Calculated properties

When Ba2NiWO6 in Fm-3m is calculated with PBEsol+DMFT at 600 K, the relative spectral weight of the magnetic ions at the poorer edge of that gap is 0.0 %.
We ran PBEsol+DMFT at 600 K on Tl4MnBr6 in Im-3m and found that its relative spectral weight of the magnetic ions at the poorer edge of that gap is 0.0 %.
We ran PBEsol+DMFT at 600 K on Ba3NiNb2O9 in P-3m1 and found that its relative spectral weight of the magnetic ions at the poorer edge of that gap is 0.0 %.
We ran PBEsol+DMFT at 600 K on TiMnLiI₆ in P312, #149 (double counting: following, kelvin: 600) and found that its relative spectral weight of the magnetic ions at the poorer edge of that gap is 84 %.
We ran PBEsol+DMFT at 600 K on FeRb₂I₄ in P2₁, #4 and found that its relative spectral weight of the magnetic ions at the poorer edge of that gap is 81 %.
We ran PBEsol+DMFT at 600 K on KNaNi2O4 in C2/m (double counting: following, kelvin: 600) and found that its relative spectral weight of the magnetic ions at the poorer edge of that gap is 48 %.
We ran PBEsol+DMFT at 600 K on VMnCsSe₃ in Cmcm, #63 (double counting: following, kelvin: 600) and found that its relative spectral weight of the magnetic ions at the poorer edge of that gap is 0.0 %.
When CrAl₃Zn₂O₈ in R3̄m, #166 is calculated with PBEsol+DMFT at 600 K, the relative spectral weight of the magnetic ions at the poorer edge of that gap is 83 %.
When FeV2SbO8 in Immm (double counting: following, kelvin: 600) is calculated with PBEsol+DMFT at 600 K, the relative spectral weight of the magnetic ions at the poorer edge of that gap is 72 %.
We ran PBEsol+DMFT at 600 K on RuNa₂O₄ in Fd3̄m, #227 (double counting: following, kelvin: 600) and found that its relative spectral weight of the magnetic ions at the poorer edge of that gap is 46 %.
When GaNiNa₂O₄ in P1̄, #2 (double counting: following, kelvin: 600) is calculated with PBEsol+DMFT at 600 K, the relative spectral weight of the magnetic ions at the poorer edge of that gap is 45 %.
We ran PBEsol+DMFT at 600 K on NiMo2O6 in P42/mnm (double counting: following, kelvin: 600) and found that its relative spectral weight of the magnetic ions at the poorer edge of that gap is 5 %.